First-principles data

HSEsol gives Zn$_2$Sc$_6$O (Fm$\bar{3}$m) a K$_0$ of 84 GPa.

PET-OMAD-S+D3(BJ) (machine-learned potential) gives CsYSe$_2$ (P$\bar{3}$m1) a K$_0$ of 41 GPa.

DFT (PBEsol) gives IrAlO$_4$ (I4$_1$md) a K$_0$ of 252 GPa.

DFT (PBEsol) predicts that TaNbMoAl (P4mm) has a K$_0$ of 191 GPa.

DFT (PBEsol) gives Fe$_5$CoAl$_3$Si$_3$ (Imm2) a K$_0$ of 234 GPa.

SevenNet-l3i5 (machine-learned potential) gives BaSrCa$_2$N$_8$ (P2) a K$_0$ of 42 GPa.

DFT (PBEsol) predicts that SnHg$_2$Se$_2$Te (Imm2) has a K$_0$ of 24 GPa.

r²SCAN+D3(BJ) gives Al$_2$Sn$_4$O$_{11}$ (P$\bar{1}$) a K$_0$ of 157 GPa.

DFT (PBEsol) predicts that Ti$_4$O (Pm$\bar{3}$m) has a K$_0$ of 163 GPa.

SevenNet-0 (machine-learned potential) predicts that AuSnIn2 (Pm) has a K$_0$ of 48 GPa.

MACE-MPA-0 (machine-learned potential) gives Ga$_4$Al$_3$PAs$_6$ (R3m) a K$_0$ of 75 GPa.

DFT (PBEsol) predicts that AlB$_2$ (aluminium diboride) (P6/mmm) has a K$_0$ of 193 GPa. As measured, it has a bulk modulus of 170 GPa.

HSE06 hybrid DFT gives Ca3Hg2P4 (C2/m) a K$_0$ of 58 GPa.

HSE06 hybrid DFT predicts that CaCu$_2$O$_3$ (Cmmm) has a K$_0$ of 115 GPa.

HISS predicts that B$_4$N$_2$PAs (P3m1) has a K$_0$ of 231 GPa.

MACE-MPA-0 (machine-learned potential) gives MgSc$_2$In (Pmmm) a K$_0$ of 53 GPa.

PET-OMat-S (machine-learned potential) gives HgCdSn2Sb4 (I-4) a K$_0$ of 37 GPa.

DFT (PBEsol) predicts that K$_2$NaI$_3$ (Immm) has a K$_0$ of 13 GPa.

PET-OMat-S (machine-learned potential) gives Cd$_4$BeSe$_2$Te$_3$ (Imm2) a K$_0$ of 42 GPa.

DFT (PBEsol) predicts that Zr$_5$Zn (P$\bar{6}$2m) has a K$_0$ of 97 GPa.

DFT (PBEsol) gives PbSi$_7$ (R3) a K$_0$ of 72 GPa.

BEEF-vdW predicts that V$_2$Pd$_3$ (I4/mmm) has a K$_0$ of 171 GPa.

SevenNet-0 (machine-learned potential) gives Sc$_2$HfS$_4$ (Cmmm) a K$_0$ of 68 GPa.

HSE06 hybrid DFT gives Ta$_2$RuAl$_3$ (R$\bar{3}$m) a K$_0$ of 198 GPa.